Calculated properties

r²SCAN run on P on Si's site near the interface of nitrided SiO2 on the polar faces of 4H-SiC, 5.8 Å into the 4H-SiC from interface 1, the Si face, (0001), of 4H-SiC against nitrided SiO2 (remark: one site in one model; shallow levels aren't counted) finished: stable charge across the gap of 4H-SiC = 1 e